compound; system; theory; remark; ¹¹⁵In isotropic hyperfine constant [MHz]; ¹¹⁵In dipolar hyperfine coupling T (A∥ = A_iso + 2T) [MHz]
cubic In2O3; substitutional iridium impurity at the indium site, charge +1, spin 1/2, on the In site with 6 O at a mean 2.18 Å, about Ci symmetry, nucleus: In with 6 O at 2.11 to 2.22 Å, 3.83 Å from the atom with the most spin, mean of 4 alike; PBEsol on HSE06 geometries; the isotropic part lacks core polarization; 12.4; 1.33